Computed values

Cd3Hg (Pm-3m, No. 221), (111) surface plane by r²SCAN => work function φ 4.02 eV
CrB-type BTa, (001) surface plane by r²SCAN => work function φ 3.60 eV [experiment: BTa (Cmcm): work function 2.9 eV]